| Formula | System | Theory | Remark | Energy relative to the bulk rutile (P42/mnm) phase and free HF and H2O at 0 K [meV per cation] |
|---|---|---|---|---|
| freestanding (101)-oriented rutile TiO₂ (P42/mnm) film 6 cation layers thick | 2×1 cell, with 1 × (O replaced by 2 F) on each face per 50 Å² cell | PBEsol on r2SCAN+rVV10 geometries | not checked against measurements; these methods wrongly put other TiO2 phases below rutile | 134.4 |